[r²SCAN+U] Ca2CuPo4O10Cl2 (P-1): magnetic moment per atom = 0.00 μ_B/atom
[r2SCAN] MgZrCoRh (P4mm): magnetic moment per atom = 0.00 μ_B/atom
[r2SCAN] Zr2FeSi (Amm2): magnetic moment per atom = 0.00 μ_B/atom
[r2SCAN] La4AuIn3 (P4/mmm): magnetic moment per atom = 0.03 μ_B/atom